Task: estimate the r2SCAN result for Cu5Hg (space group P-62m).
Answer: energy of formation 0.1 eV per atom

Task: estimate the PET-OMAD-S (machine-learned potential) result for SnAl2Cu3 (space group Amm2).
Answer: energy of formation 0.0 eV per atom